Compound & Symmetry & Case & Theory & Result \\
\hline
SeOCl2 & P21/m, monoclinic & 2 GPa & r2SCAN+D3(BJ) & lattice constant a 3.991 Å; lattice constant b 10.15 Å; lattice constant c 4.263 Å; density 3.195 g/cm³; mean distance to the nearest neighbour 1.929 Å; shortest distance from Se to its first shell of neighbours 1.609 Å \\
VIr2 & Cmcm, orthorhombic & - & DFT-LDA & density of states within about 0.2 eV of the Fermi level 0.965 states/eV per atom \\
Sr2AlTaO6 & P4/mmm, tetragonal & ordered P4/mmm structure with 67% unlike-atom pairs & HSE06+BSE & reflectance at 589 nm 12.34 %; refractive index at 589 nm 2.083 \\
Sc2TiZnN & P4/mmm & -4.5% uniaxial strain along [001] & r2SCAN meta-GGA & density of states within about 0.2 eV of the Fermi level 0.572 states/eV per atom; energy relative to the unstrained cell 30.09 meV/atom; uniaxial stress, positive in tension -13.78 GPa \\